Calculated properties

According to PBEsol, orthorhombic Cr-Ir compound CrIr₅ [Amm2, #38] has an atomic volume of 14 A^3/atom. At the r2SCAN+rVV10 level, orthorhombic Ag₂HgGeSe₂Te₂ [Fmm2, #42] shows an atomic volume of 29 A^3/atom. At the SG4 level, monoclinic ordered Mg₀.₂₅Hg₀.₇₅Se₀.₂₅Te₀.₇₅ [Cm, #8] shows an atomic volume of 32 A^3/atom. At the MACE-MPA-0 (machine-learned potential) level, orthorhombic W-Co-Pt compound WCoPt₂ [Cmcm, #63] shows an atomic volume of 14 A^3/atom.